DFT (r2SCAN) run on Sb substituted at the Ru position in non-crystalline Ru46W28N26, mean across local environments, one per site (remark: not checked against measurements; a learned potential made the glass; some hops end in hardly any well; only 1 site gave a value; sites were chosen for an easy hop of the host's atom) finished: barrier to hop into a neighbouring Ru vacancy = 0.16 eV, activation energy of the vacancy hop relative to Ru's own (barrier difference less binding) = -1.49 eV
ωB97X-D3(BJ) run on gaseous CoH(iPr-amd)⁻, triplet, anion of: (N,N'-diisopropylacetamidinato)hydridocobalt finished: Hirshfeld charge on the Co atom = -0.17 e, Hirshfeld charge on the lone H on the central Co = -0.27 e, Hirshfeld charge on the N,N'-diisopropylacetamidinato ligand = -0.56 e, Hirshfeld spin population on the Co atom = 1.97, Hirshfeld spin population on the lone H on the central Co = 0.00, Hirshfeld spin population on the N,N'-diisopropylacetamidinato ligand = 0.03
r²SCAN+rVV10 run on amorphous Ta2O5 with 4.7 OH per nm², reaction O-Zr(NEtMe)3* + H2O → O-Zr(NEtMe)2(OH)* + HNEtMe (co-reactant's ligand exchange; following O-H* + Zr(NEtMe)4 → O-Zr(NEtMe)3* + HNEtMe; the grafted Zr is bonded to one O and one OH of the surface), 1.27 nm² cell (remark: one patch of a glass that a learned potential made; other bonds change too; the saddle covers only a later part of the step) finished: Zr-O distance at the transition state (a bond that the reaction forms) = 2.21 Å, H-O distance at the transition state (a bond that the reaction forms) = 1.26 Å, H-N distance at the transition state (a bond that the reaction forms) = 1.03 Å, O-H distance at the transition state (a bond that the reaction breaks, shorter of two) = 1.16 Å, O-H distance at the transition state (a bond that the reaction breaks, longer of two) = 1.87 Å, Zr-N distance at the transition state (a bond that the reaction breaks) = 2.37 Å
harmonic transition-state theory on optB88-vdW//rev-vdW-DF2 run on the reaction MoP* → Mo* + P* on Mo/N-terminated β-Mo2N(001) (remark: the same calculation in rev-vdW-DF2 missed its lab check on barriers) finished: log10 of the forward rate constant in s⁻¹ (200 °C) = 7.5, log10 of the forward rate constant in s⁻¹ (300 °C) = 8.4, log10 of the forward rate constant in s⁻¹ (400 °C) = 9.1, log10 of the backward rate constant in s⁻¹ (300 °C, per site at unit coverages) = 8.2
hybrid DFT (HSE06) run on Ru_W–H_ad defect pair in a free-standing trigonal-prismatic (2H) WSe2 monolayer (remark: the same atoms are lower as another defect; such sites, shapes and spins missed their lab check) finished: net spin moment (charge +1) = 0.0 μB, distance from the Ru atom to its nearest neighbour, Se (charge +1) = 2.43 Å, Bader charge of the Ru atom (charge +1) = 0.21 e, distance from the H atom to its nearest neighbour, Se (charge +1) = 1.50 Å, height of the H atom above the sheet's outer atomic plane (charge +1) = 1.16 Å, Bader charge of the H atom (charge +1) = -0.10 e
PBE0-D3(BJ)//ωB97X-D3(BJ) run on gaseous Mo(EtCp)(CO), name: carbonyl(ethylcyclopentadienyl)molybdenum (remark: a ground state's spin is unsure) finished: adiabatic electron affinity = 0.76 eV
hybrid DFT (HSE06) run on ZnInGaO4 in #160, substitutional iron impurity at the indium site (FeIn), ordered cell, defect charge +1, 2S = 4 (remark: its small supercell probably lowers the symmetry) finished: distance from Fe to O (the 5th nearest O) = 2.11 Å, stretching force constant between Fe and O (the 5th nearest O) = 0.3 eV/Å², distance from Fe to O (the 6th nearest O) = 2.15 Å, stretching force constant between Fe and O (the 6th nearest O) = -0.3 eV/Å²
DFT (r2SCAN) run on Ta interstitial in a-SiO2, charge state q = +2, lowest-energy site per supercell, averaged over supercells (remark: a learned potential made the glass) finished: Bader charge of Ta = 2.50 e, net spin moment = 1 μB